Simulation summary

Calculations on CrVW (I4mm) with r2SCAN (remark: metallic, and in good metals electrons carry most of the heat) yield a Pugh ratio (K/G) of 2.40, a v<sub>l</sub> of 5.90 km s⁻¹, a shear wave velocity of 3.05 km s⁻¹, a Debye-averaged speed of sound of 3.42 km s⁻¹, a Θ<sub>D</sub> of 428 K and a κ<sub>ph</sub>,min of 1.2 W m-1 K-1.
Calculations on BaAu2SnSe4 (I222) with r2SCAN+rVV10 yield a Pugh ratio (K/G) of 2.96, a v<sub>l</sub> of 2.59 km s⁻¹, a shear wave velocity of 1.25 km s⁻¹, a Debye-averaged speed of sound of 1.41 km s⁻¹, a Θ<sub>D</sub> of 137 K and a κ<sub>ph</sub>,min of 0.30 W m-1 K-1.
With r2SCAN, we obtain for C<sub>4</sub>MoTa<sub>4</sub> (I4/m) (remark: metallic, and in good metals electrons carry most of the heat) a Pugh ratio (K/G) of 1.49, a v<sub>l</sub> of 6.41 km s⁻¹, a shear wave velocity of 3.81 km s⁻¹, a Debye-averaged speed of sound of 4.22 km s⁻¹, a Θ<sub>D</sub> of 550 K and a κ<sub>ph</sub>,min of 1.5 W m-1 K-1.
With r2SCAN, we obtain for Mo<sub>3</sub>V<sub>4</sub>W<sub>4</sub> (C2/m) (remark: metallic, and in good metals electrons carry most of the heat) a Pugh ratio (K/G) of 2.64, a v<sub>l</sub> of 5.63 km s⁻¹, a shear wave velocity of 2.82 km s⁻¹, a Debye-averaged speed of sound of 3.17 km s⁻¹, a Θ<sub>D</sub> of 384 K and a κ<sub>ph</sub>,min of 1.0 W m-1 K-1.
With r2SCAN+rVV10, we obtain for C<sub>24</sub>H<sub>26</sub>Cl<sub>2</sub>N<sub>4</sub>O<sub>12</sub> (P2/c) a Pugh ratio (K/G) of 2.46, a v<sub>l</sub> of 4.44 km s⁻¹, a shear wave velocity of 2.28 km s⁻¹, a Debye-averaged speed of sound of 2.56 km s⁻¹, a Θ<sub>D</sub> of 360 K and a κ<sub>ph</sub>,min of 1.1 W m-1 K-1.
Calculations on Br<sub>4</sub>CsRb<sub>3</sub> (Cmmm) with r2SCAN+rVV10 yield a Pugh ratio (K/G) of 2.21, a v<sub>l</sub> of 2.63 km s⁻¹, a shear wave velocity of 1.40 km s⁻¹, a Debye-averaged speed of sound of 1.56 km s⁻¹, a Θ<sub>D</sub> of 134 K and a κ<sub>ph</sub>,min of 0.25 W m-1 K-1.
With r2SCAN, we obtain for HfTa2Mn3 (P4/mmm) (remark: metallic, and in good metals electrons carry most of the heat) a Pugh ratio (K/G) of 2.11, a v<sub>l</sub> of 5.15 km s⁻¹, a shear wave velocity of 2.78 km s⁻¹, a Debye-averaged speed of sound of 3.10 km s⁻¹, a Θ<sub>D</sub> of 378 K and a κ<sub>ph</sub>,min of 1.0 W m-1 K-1.
Calculations on GaNi<sub>5</sub>Zn<sub>2</sub> (I4/mmm) with r2SCAN (remark: metallic, and in good metals electrons carry most of the heat) yield a Pugh ratio (K/G) of 2.76, a v<sub>l</sub> of 5.52 km s⁻¹, a shear wave velocity of 2.73 km s⁻¹, a Debye-averaged speed of sound of 3.06 km s⁻¹, a Θ<sub>D</sub> of 406 K and a κ<sub>ph</sub>,min of 1.2 W m-1 K-1.
Calculations on Ba2LaMoO6 (P21/c) with r2SCAN+U yield a Pugh ratio (K/G) of 3.11, a v<sub>l</sub> of 5.39 km s⁻¹, a shear wave velocity of 2.56 km s⁻¹, a Debye-averaged speed of sound of 2.88 km s⁻¹, a Θ<sub>D</sub> of 340 K and a κ<sub>ph</sub>,min of 0.92 W m-1 K-1.
With r2SCAN, we obtain for CuMg<sub>3</sub>PtY<sub>3</sub>Zn (P-6) (remark: metallic, and in good metals electrons carry most of the heat) a Pugh ratio (K/G) of 2.45, a v<sub>l</sub> of 4.27 km s⁻¹, a shear wave velocity of 2.20 km s⁻¹, a Debye-averaged speed of sound of 2.46 km s⁻¹, a Θ<sub>D</sub> of 262 K and a κ<sub>ph</sub>,min of 0.62 W m-1 K-1.
With r2SCAN+rVV10, we obtain for NbBrCl3 (C2/m) a Pugh ratio (K/G) of 1.94, a v<sub>l</sub> of 2.93 km s⁻¹, a shear wave velocity of 1.62 km s⁻¹, a Debye-averaged speed of sound of 1.81 km s⁻¹, a Θ<sub>D</sub> of 182 K and a κ<sub>ph</sub>,min of 0.39 W m-1 K-1.
Calculations on Hf<sub>2</sub>Sb<sub>3</sub>Te (Cm) with r2SCAN+rVV10 (remark: metallic, and in good metals electrons carry most of the heat) yield a Pugh ratio (K/G) of 1.67, a v<sub>l</sub> of 4.00 km s⁻¹, a shear wave velocity of 2.31 km s⁻¹, a Debye-averaged speed of sound of 2.57 km s⁻¹, a Θ<sub>D</sub> of 263 K and a κ<sub>ph</sub>,min of 0.57 W m-1 K-1.